Simulation summary

Compound  Space group  Case  Method  Remark  Result
hexagonal lanthana  P-3m1  point defect Oᵢ, charge state 0, at the O site with 6 La neighbors at 2.73 Å  r2SCAN meta-GGA  such values missed their lab check, which had only other elements  initial-state chemical shift of the lanthanum 3d binding energy for one atom 2.4 Å from the centre of the defect, referenced to the perfect lattice -0.11 eV; initial-state chemical shift of the lanthanum 3d binding energy for one atom 2.5 Å from the centre of the defect, referenced to the perfect lattice -0.11 eV; initial-state chemical shift of the lanthanum 3d binding energy for one atom 2.6 Å from the centre of the defect, referenced to the perfect lattice 0.00 eV; initial-state chemical shift of the lanthanum 3d binding energy for one atom 3.1 Å from the centre of the defect, referenced to the perfect lattice 0.00 eV; La 3d core-electron binding energy shift ΔCEBE referenced to defect-free bulk (initial-state model, mean of 2 atoms at a distance of 3.4 Å from the defect centre) -0.11 eV
(101)-oriented α-cristobalite SiO₂ with a single-silanol surface concentration of 4.9 × 10¹⁴ cm⁻²  -  C atom (in a molecule with no bond to the surface; bonded to 3 H and C; one of 4 alike) of intact adsorbed SiH3(NiPr2), coverage 0.61 × 10¹⁴ cm⁻²  r2SCAN ΔSCF on r2SCAN+rVV10 geometries  not checked against measurements  C 1s core-electron binding energy shift (ΔCEBE) relative to C bound to 3 H and C in an isolated SiH₃(NiPr₂) molecule 0.07 eV; initial-state C 1s CLS vs. C with 3 H and one C as nearest neighbors in SiH₃(NiPr₂) vapor 0.72 eV; ΔBE_final-state(C 1s) vs. C bonded to 3 H and C in SiH₃(NiPr₂)(g) -0.65 eV
β polymorph of Ga₂O₃ (C2/m) with 9.5×10²⁰ chlorine atoms per cm³ in place of 1.67% of its oxygen atoms  -  periodic array of neutral dopants, site beside 3 Ga (1 of them tetrahedral), at the undoped r2SCAN lattice, no spin-orbit coupling  TASK on r2SCAN geometries  not checked against measurements  EF − EC (rigid-band approximation, undoped host at the same electron concentration) 0.971 eV; rigid-band density of states at the Fermi level of the undoped host at the same electron concentration 1.8e+21 per eV per cm³
AlMe3 adsorbed on Cu(100), with half a layer of Cl in fourfold hollows (c(2×2))  -  molecular adsorption, coverage 0.99 nm⁻²  r2SCAN+rVV10  not checked against measurements; counts from the monomer, though the vapour can be largely dimers  adsorption energy E_ads (negative = exothermic) -0.51 eV
elementary step CH₃NHCH₂* + * → CH₃NHCH* + H* on Ni(111)  -  -  RPBE//rev-vdW-DF2  -  intrinsic activation energy of the surface step, from the adsorbed reactant 0.62 eV
gaseous SnS  -  name: tin monosulfide  ωB97M-V without VV10//ωB97X-D3(BJ)  -  μ_tot 3.47 D
reduced-density amorphous InGaZnO₄ (ρ = 5.24 g cm⁻³)  -  O atom (bonded to 2 In and 1 Zn; 2.73 Å from the defect) at interstitial H (charge -1; as H on metal; nearest metals Zn at 1.6 Å, Zn at 2.6 Å, Ga at 2.7 Å, Zn at 3.1 Å and In at 3.1 Å)  HSE06 on r2SCAN geometries  such values missed their lab check; a learned potential made the glass; usually not the lowest form at this charge  C_Q(¹⁷O) 5.84 MHz
reaction CO* → C* + O* on Si-terminated CoSi2(111) precovered with 3.6 CO per nm²  -  supercell area of 1.12 nm²  harmonic transition-state theory on rev-vdW-DF2  this method missed its lab check on clean surfaces' barriers  log10 kf(200 °C) in s⁻¹ -10.8; log10 kf(300 °C) in s⁻¹ -6.8; log10 kf(400 °C) in s⁻¹ -4.0; log₁₀(k_−1/s⁻¹), reverse step, per site with θ = 1 for each reacting adsorbate, T = 300 °C 8.1; log10 of the probability of reaction per impinging gas molecule at 300 °C, provided the layer does not block it -15.3
non-crystalline AlF₃  -  reaction Al(Me2amd)* + F* + H(Me2amd)(g) → Al(Me2amd)2* + HF(g) (Me2amd = N,N'-dimethylacetamidinate) at a top Al atom (originally bonded to 5 F), 1.39 nm² supercell  ωB97M-V//r2SCAN+rVV10  not checked against measurements; one site of one small amorphous model  ΔE of ligand uptake -0.13 eV
anatase cell of 8 TiO₂ units in which indium replaces 2 of the titanium atoms and fluorine replaces 2 of the oxygen atoms  -  minimum-energy configuration among those examined, no residual stress, sp. gr. P-421m  r2SCAN+rVV10  not checked against measurements  relative contribution of O orbitals to the VB edge 0.92; fractional contribution of titanium to the conduction band edge 0.98
HfO₂ (polar orthorhombic, No. 29) doped with Gd and Nb on 6.25% and 6.25% of the cation sites respectively  -  zero external stress, random alloy modelled by one Hf₂₈Gd₂Nb₂O₆₄ SQS  r2SCAN+rVV10  not checked against measurements  lattice parameter a 5.245 Å; b-axis length 5.037 Å; lattice parameter c 5.061 Å
the reaction Hf(NH)Cl4* → HfCl4* + NH* on Hf/N-terminated HfN(100)  -  -  rev-vdW-DF2  the program warned about an electronic state; the barrier may be too low, as DFT didn't follow the whole path  transition-state Hf–N bond length for the bond being broken 3.01 Å; rigid-slab imaginary frequency at the first-order saddle point, given as a positive number 32 1/cm; net charge on the adsorbate at the saddle point (Bader partitioning) -1.74 e; ZPVE correction to the forward barrier height -0.02 eV
polar orthorhombic (Pca21) Hf₀.₅Zr₀.₅O₂ with Mg on 3.12% of the cation sites and compensating vacancies on 1.56% of the O sites  -  fully relaxed at zero stress, one Zr₁₆Hf₁₅MgO₆₃ special quasirandom structure, uniform switching path that exchanges the polar and spacer layers  r2SCAN+rVV10  -  average anion displacement relative to the cations 0.548 Å; path-averaged effective charge of an anion -1.96 e
N(CH₃)₃ transfer from adsorbed AlH(N(CH₃)₃) to the Al-terminated RuAl(100) surface (leaving adsorbed AlH)  -  -  optB88-vdW//rev-vdW-DF2  the same calculation in rev-vdW-DF2 missed its lab check; no saddle was found on the path  forward barrier on the proposed reaction coordinate, measured from the adsorbed reactant 0.21 eV
CH₃C(C)CHC(C)CH₃* → CH₃C(C)CHCCH₃* + C* on Ru(0001)  -  -  r2SCAN+rVV10//rev-vdW-DF2  the same calculation in rev-vdW-DF2 missed its lab check  intrinsic activation energy of the surface step, from the adsorbed reactant 1.68 eV
aminated (001) monoclinic HfO₂ covered by 3.8 bridging NH₂ and 3.8 bridging OH per square nanometre  -  etch step *Hf + *NH2 + HCl(g) + H2O(g) → *Hf-Cl + H2O(g) + NH3(g) (HCl turning NH2 into NH3, with H2O as the proton's relay), 1.06 nm² supercell  HSE06-D3(BJ)//r2SCAN+rVV10  not checked against measurements; the surface is metastable, as it has a lower form  total binding energy of the two co-adsorbed molecules before reaction (negative if bound) -1.12 eV; ΔE_rxn (separated reactants → separated products) -0.29 eV; E_rxn at the best site found, isolated reactants to isolated products -0.63 eV; energy of the adsorbed products relative to the separated reactants, before desorption -1.84 eV